At the DFT (r2SCAN) level, C at a vacancy trap on the Ti sublattice of hexagonal AlTi2N (P63/mmc) (C next to 3 Al and 3 Ti) shows a minimum C-Al distance of 2.02 Å, a minimum C-Ti distance of 2.11 Å, a distance from C to the nearest occupied ideal Al lattice site of 1.90 Å and an off-centre distance of C from the nearest Ti vacancy site of 3.5 Å.